Si-site Fe (Fe_Si) in 3C-SiC in No. 216 (neutral) was studied in r2SCAN + T-matrix and Boltzmann transport (remark: this method missed its lab check; may not be converged in the phonon mesh), where its threshold defect concentration (lowering the lattice thermal conductivity at 300 K by 10%) equals 7.2e+18 cm⁻³ and its threshold defect concentration (lowering the lattice thermal conductivity at 300 K by 50%) equals 1.7e+20 cm⁻³.